Computed values

Calculations on the antipolar Pbca phase of ZrO2 with Mg substituted on 6.25% of the cation sites and 3.12% of the O sites vacant for charge compensation (polar-phase (001) in-plane lattice, ε∥ = -2%, this phase in its lowest-energy epitaxial orientation, single quasirandom Zr30Mg2O62 supercell) with DFT-PBEsol (remark: not checked against measurements) yield an energy relative to the monoclinic film of 3.7 meV per formula unit.

Calculations on the antipolar Pbca phase of ZrO2 with La substituted on 12.5% of the cation sites and 3.12% of the O sites vacant for charge compensation (polar-phase (001) in-plane lattice, ε∥ = -2%, this phase in its lowest-energy epitaxial orientation, single quasirandom Zr28La4O62 supercell) with r²SCAN+rVV10 (remark: not checked against measurements) yield an energy relative to the monoclinic film of -48.1 meV per formula unit.